Simulation summary

Q: What does HSE06 ΔSCF on r2SCAN geometries give for an O atom (neighbours Ga at 1.83 Å (which has 4 O), In at 2.19 Å (6 O), In at 2.24 Å (6 O), Zn at 2.33 Å (5 O)) in amorphous In-Ga-Zn-O (In:Ga:Zn = 4:2:3) (defect-free, quenched sample 3) (remark: not checked against measurements; a learned potential made the glass)?
A: The XPS chemical shift ΔEb of the O 1s level relative to its mean in the defect-free film is 0.07 eV.

Q: What does transition-state theory on rev-vdW-DF2//r2SCAN+rVV10 give for the reaction MeSO3H → O3SMe* + H* (by O-H scission; MeSO3H = methanesulfonic acid) on amorphous HfO2 with 6.7 OH per 100 Å² of surface (1.19 nm² cell, gas at 10 Pa) (remark: this method missed its lab check on sticking probabilities; no saddle was found; one patch of a glass that a learned potential made; the product can fall back, so it assumes a further step that takes 1 s)?
A: The log10 of the net rate per site in s⁻¹ at 150 °C, ignoring competing reactions is 4.4, the log10 of the net rate per site in s⁻¹ at 250 °C, ignoring competing reactions is 2.9, the log10 of the net rate per site in s⁻¹ at 350 °C, ignoring competing reactions is 0.2 and the log10 of the net rate per site in s⁻¹ at 450 °C, ignoring competing reactions is -1.8.

Task: estimate the r2SCAN+SOC + Boltzmann transport with a constant mean free path result for La2RhSi3 [P6/mmm] (r2SCAN structure) (remark: the same calculation in r2SCAN missed its lab check).
Answer: ordinary Hall coefficient R0 at 295 K in a weak field parallel to a (negative for electron-like carriers) -2.08 ×10⁻¹⁰ m³/C, low-field ordinary RH (295 K, H ∥ c) 23.2 ×10⁻¹⁰ m³/C and ordinary Hall coefficient R0 in the weak-field limit at 295 K, averaged over directions (negative for electron-like carriers) 6.34 ×10⁻¹⁰ m³/C

Q: What does RPBE-D3//r2SCAN+rVV10 give for H2O adsorbed on bare zinc-blende ZnS(110) (coverage 0.82 per nm², intact) (remark: the same calculation in r2SCAN+rVV10 missed its lab check)?
A: The Ead (negative values indicate attraction to the surface) is -0.80 eV.